First-principles data

According to PBE+D3(BJ), AlBNAs (Pmm2) has a cell volume per atom of 12 Å³/atom.
According to SevenNet-0 (machine-learned potential), CaIn2SbP (P63mc) has a cell volume per atom of 29 Å³/atom.